Simulation summary

| formula | space group | case | functional | remark | result |
|---|---|---|---|---|---|
| KMn(PO4)2 | P-1 | - | r2SCAN + spin-orbit coupling | - | orbital moment of Mn with magnetisation in the [0.47 0.51 1] direction -0.016 μB; orbital moment of Mn with magnetisation in the [1 0.63 −0.56] direction -0.017 μB |
| Y2BiO2(103) [I4/mmm]/ZnSb(001) [Pbca] | - | - | r2SCAN+rVV10 with HSE06 band edges | this method failed a lab check: a barrier's change between two metals on one substrate | electron Schottky barrier 0.43 eV; hole Schottky barrier 0.14 eV |
| Y2CoFeO6 | C2/m | - | r2SCAN+U shifted to the HSE06 gap | - | energy at which direct absorption first reaches 1 per micrometre 3.58 eV; calculated absorption edge offset above E_g 0.82 eV; energy at which direct absorption first reaches 10 per micrometre 3.84 eV; coefficient of direct absorption for 589 nm light 0.00 per μm; limiting efficiency of a 0.5-micrometre-thick solar cell based on the direct absorption spectrum 0.8 % |
| NiPt(CN)6 | Fm-3m | at 300 K | r²SCAN | - | four-phonon share of heat-carrying phonon scattering in per cent 12; tunnelling contribution as a percentage of thermal conductivity 4 |